MnSeI (Pmmn)
functional: r2SCAN+rVV10
nearest neighbours (Mn–Se): 2.56 Å
nearest neighbours (Mn–I): 2.74 Å

Y6RhIr5 (Cmmm)
functional: r2SCAN meta-GGA
nearest neighbours (Y–Ir): 2.95 Å
nearest neighbours (Y–Rh): 2.96 Å

Y4CuZn2Ga (R-3m)
functional: r2SCAN meta-GGA
nearest neighbours (Y–Cu): 3.02 Å
nearest neighbours (Y–Zn): 3.02 Å
nearest neighbours (Y–Ga): 3.09 Å

KMo2O2(PO4)(P2O7) (C2/c)
functional: r2SCAN+U
nearest neighbours (P–O): 1.49 Å
nearest neighbours (Mo–O): 1.66 Å
nearest neighbours (K–O): 2.72 Å

AgCrF7 (Pnma)
functional: r2SCAN meta-GGA
nearest neighbours (Cr–F): 1.70 Å
nearest neighbours (Ag–F): 2.02 Å

K2CaZn2Se4 (C2/m)
functional: r2SCAN+rVV10
nearest neighbours (Zn–Se): 2.38 Å
nearest neighbours (Ca–Se): 2.90 Å
nearest neighbours (K–Se): 3.35 Å

Bi5Ga2O12 (C2/m)
functional: r2SCAN meta-GGA
nearest neighbours (Ga–O): 1.96 Å
nearest neighbours (Bi–O): 2.12 Å

Ca2Hf3S8 (C2/m)
functional: r2SCAN meta-GGA
nearest neighbours (Hf–S): 2.47 Å
nearest neighbours (Ca–S): 2.82 Å

Sc2Co3Ga9 (C2/c)
functional: r2SCAN meta-GGA
nearest neighbours (Co–Ga): 2.42 Å
nearest neighbours (Sc–Ga): 2.87 Å

Mg2Cu3In3 (P6_3/mcm)
functional: r2SCAN meta-GGA
nearest neighbours (Cu–In): 2.61 Å
nearest neighbours (Mg–Cu): 2.81 Å

AuRhF6 (C2/m)
functional: r2SCAN+rVV10
nearest neighbours (Rh–F): 1.92 Å
nearest neighbours (Au–F): 1.97 Å

Ni5Pd6Cu (Immm)
functional: r2SCAN meta-GGA
nearest neighbours (Ni–Pd): 2.58 Å
nearest neighbours (Pd–Cu): 2.61 Å

Mn6CoIr (Amm2)
functional: r2SCAN meta-GGA
nearest neighbours (Mn–Mn): 2.53 Å
nearest neighbours (Mn–Co): 2.57 Å
nearest neighbours (Mn–Ir): 2.59 Å

Sn4Te2SeS (P2/m)
functional: r2SCAN+rVV10
nearest neighbours (Sn–S): 2.94 Å
nearest neighbours (Sn–Se): 2.99 Å
nearest neighbours (Sn–Te): 3.12 Å

Sc4FeCo3 (I4/mmm)
functional: r2SCAN meta-GGA
nearest neighbours (Sc–Co): 2.71 Å
nearest neighbours (Sc–Fe): 2.76 Å

Co9Ge4B2 (I-42m)
functional: r2SCAN meta-GGA
nearest neighbours (Co–B): 2.12 Å
nearest neighbours (Co–Ge): 2.28 Å

Pu4PS3 (I4/mmm)
functional: r2SCAN meta-GGA
nearest neighbours (Pu–P): 2.83 Å
nearest neighbours (Pu–S): 2.84 Å

calcium antimonide (P-3m1)
functional: r2SCAN+rVV10
nearest neighbours (Ca–Sb): 3.08 Å

Ca2PdGa10 (I4/mmm)
functional: r2SCAN meta-GGA
nearest neighbours (Ga–Ga): 2.44 Å
nearest neighbours (Pd–Ga): 2.56 Å
nearest neighbours (Ca–Ga): 3.21 Å

ZrRhIrIn (F-43m)
functional: r2SCAN meta-GGA
nearest neighbours (Rh–In): 2.81 Å
nearest neighbours (Zr–Ir): 2.81 Å
nearest neighbours (Zr–Rh): 2.81 Å

C13H14ClN3O3 (P-1)
functional: r2SCAN+rVV10
nearest neighbours (C–Cl): 1.75 Å

NiRu2Rh2 (C2/c)
functional: r2SCAN meta-GGA
nearest neighbours (Ni–Rh): 2.61 Å
nearest neighbours (Ru–Rh): 2.61 Å

Cu2Mn3O8 (C2/m)
functional: r2SCAN+U
nearest neighbours (Mn–O): 1.84 Å
nearest neighbours (Cu–O): 1.97 Å

BaInAsO (Pmc2_1)
functional: r2SCAN+rVV10
nearest neighbours (In–O): 2.14 Å
nearest neighbours (Ba–O): 2.58 Å
nearest neighbours (In–As): 2.60 Å

LaNi2PtB (Imma)
functional: r2SCAN meta-GGA
nearest neighbours (Ni–B): 1.99 Å
nearest neighbours (Pt–B): 2.21 Å
nearest neighbours (La–B): 3.10 Å

ZnInVO4 (C2/m)
functional: r2SCAN+U
nearest neighbours (Zn–O): 1.98 Å
nearest neighbours (V–O): 2.02 Å
nearest neighbours (In–O): 2.14 Å

CaLa2Ag (Immm)
functional: r2SCAN meta-GGA
nearest neighbours (La–Ag): 3.20 Å
nearest neighbours (Ca–Ag): 3.32 Å

CsMg3ZnAs3 (Pmm2)
functional: r2SCAN+rVV10
nearest neighbours (Zn–As): 2.51 Å
nearest neighbours (Mg–As): 2.58 Å
nearest neighbours (Cs–As): 3.86 Å

W7Mn (R-3m)
functional: r2SCAN meta-GGA
nearest neighbours (W–Mn): 2.70 Å
nearest neighbours (W–W): 2.72 Å

C16H16 (P-4n2)
functional: r2SCAN+rVV10
nearest neighbours (C–H): 1.09 Å
nearest neighbours (C–C): 1.39 Å

Ag6InO8Cl (Fm-3m)
functional: r2SCAN meta-GGA
nearest neighbours (Ag–O): 2.07 Å
nearest neighbours (In–O): 2.32 Å
nearest neighbours (Ag–Cl): 3.47 Å

Cs2Pr2ZrSe6 (C2/m)
functional: r2SCAN+rVV10
nearest neighbours (Zr–Se): 2.73 Å
nearest neighbours (Pr–Se): 2.97 Å
nearest neighbours (Cs–Se): 3.56 Å